Simulation summary

r²SCAN with a full core hole gives a random O atom in low-density amorphous structure of InGaZnO₄ at 4.75 grams per cubic centimetre (undefected) (remark: such values missed their lab check; a learned potential made the glass) an onset of the O K-edge absorption (where the cross-section reaches 0.25 Mb, with 1 eV broadening, calibrated to ZnO's measured peak, mean over 64 sites) of 531.86 eV, an onset of the O K-edge absorption (where the cross-section reaches 0.25 Mb, with 1 eV broadening, calibrated to ZnO's measured peak, lowest of 64 sites) of 530.51 eV, an onset of the O K-edge absorption (where the cross-section reaches 0.25 Mb, with 1 eV broadening, calibrated to ZnO's measured peak, highest of 64 sites) of 533.25 eV, a scatter (1σ) of the onset of the O K-edge absorption (over 64 sites) of 0.52 eV, an onset of the O K-edge absorption (where the cross-section reaches 0.25 Mb, with 1 eV broadening, calibrated to ZnO's measured peak, mean over the 7 sites where it's bonded to 2 Ga and 1 Zn) of 532.51 eV and an onset of the O K-edge absorption (where the cross-section reaches 0.25 Mb, with 1 eV broadening, calibrated to ZnO's measured peak, mean over the 9 sites where it's bonded to 2 In and 1 Ga) of 531.62 eV.

r²SCAN with a full core hole gives an O atom (neighbours Ga at 1.81 Å (which has 4 O), Ga at 1.84 Å (4 O), Ga at 2.06 Å (6 O)) in amorphous In-Ga oxide (In:Ga = 1:5) (defect-free, quenched sample 3, 1 eV broadening, energy scale calibrated to ZnO's measured peak) (remark: such values missed their lab check; a learned potential made the glass) an onset of the O K-edge absorption (where the cross-section reaches 0.25 Mb) of 532.65 eV, a centroid of the O K-edge absorption (over 528 to 548 eV) of 538.90 eV, a peak energy of the O K-edge absorption (1st of 2 peaks) of 535.7 eV and a peak energy of the O K-edge absorption (2nd of 2 peaks) of 539.1 eV.

LAK with a full core hole on r²SCAN geometries gives an O atom (of a hydroxyl; neighbours Ga at 1.87 Å (which has 4 O), Ga at 1.88 Å (4 O); H at 1.014 Å; 1.01 Å from the defect) at interstitial H (charge +1; as a hydroxyl; nearest metals Ga at 2.3 Å, Ga at 2.4 Å, Ga at 2.7 Å, Ga at 2.8 Å and In at 2.9 Å) in amorphous ternary oxide containing indium and gallium in a mole ratio of 1 to 1 (broadening of 1 eV, energy axis shifted so the ZnO peak matches experiment) (remark: such values missed their lab check; a learned potential made the glass) an onset of the O K-edge absorption (where the cross-section reaches 0.25 Mb) of 534.33 eV, a centroid of the O K-edge absorption (over 528 to 548 eV) of 539.86 eV and a peak energy of the O K-edge absorption (the only peak) of 539.1 eV.

r²SCAN with half a core hole gives an O atom (neighbours Ga at 1.84 Å (which has 4 O), Ga at 1.85 Å (4 O), Zn at 2.10 Å (4 O)) in amorphous ternary oxide containing gallium and zinc in a mole ratio of 5 to 1 (pristine, quenched model 2, 1 eV broadening, energies calibrated against the measured ZnO peak) (remark: such values missed their lab check; a learned potential made the glass) an onset of the O K-edge absorption (where the cross-section reaches 0.25 Mb) of 532.73 eV, a centroid of the O K-edge absorption (over 528 to 548 eV) of 539.05 eV, a peak energy of the O K-edge absorption (1st of 3 peaks) of 535.0 eV, a peak energy of the O K-edge absorption (2nd of 3 peaks) of 537.5 eV and a peak energy of the O K-edge absorption (3rd of 3 peaks) of 543.2 eV.